Computed values

compound	space group	system	functional	result
HgZnS₂	#160	-	r²SCAN	volume per atom 22.6 Å3/atom
Ca2Au3Ga2	Cmcm	(111) surface	r²SCAN	specific surface energy 0.90 J/m²
spinel CdAl2O4	Fd-3m	(110) surface	r²SCAN	specific surface energy 1.62 J/m²
Pa₂Co₆C	#225	-	revTPSS	density 12.42 g cm⁻³; Fermi-level density of states 0.29 per eV per atom
ZrAl₂ (zirconium dialuminide)	#65	-	r²SCAN	r2SCAN plasma frequency 3.77 eV; line resistivity at 8 nm linewidth and 300 K (square cross-section, r2SCAN) 30.0 uOhm cm; phonon-limited electrical resistivity at 77 K from the Ziman formula 1.66 uOhm cm; r2SCAN Drude scattering time τ at 300 K 22.1 fs; r2SCAN relative temperature coefficient of the electron-phonon resistivity, d(ln ρ)/dT, at 300 K 0.389 % per K; ratio of the largest to the smallest principal resistivity calculated with r2SCAN 1.79
Sc2RuZn3	P63/mmc	spin-orbit: if heavy	isotropic Eliashberg theory in r2SCAN	isotropic Eliashberg Tc 3.2 K
Y₂SeO₆	#19	-	a fit to the RPA's screening (on r2SCAN's bands)	range-separation parameter of the model dielectric function 1.44 Å⁻¹
enargite-type copper thiophosphate	-	-	r²SCAN	density 4.24 g cm⁻³; energy relative to competing phases -64 meV per atom; atomization energy per atom 3.73 eV per atom
Ba₂Cu₂O₃(111) slab	#12	-	r²SCAN	ionization potential 3.48 eV
Y2MoO6	C2/c	-	HSE06	high-frequency dielectric constant ε∞ 4.06; minimum optical phonon frequency at q = 0 91 cm-1; maximum phonon frequency ω_max at Γ (with NAC) 912 cm-1
Rh₂TeO₆	#136	-	r²SCAN	density 7.27 g cm⁻³; energy relative to competing phases 4 meV per atom; atomization energy per atom 4.34 eV per atom
inverse trirutile Cr₂WO₆	#136	-	HSE06, on the structure from r2SCAN+U+rVV10	high-frequency dielectric constant ε∞ 5.62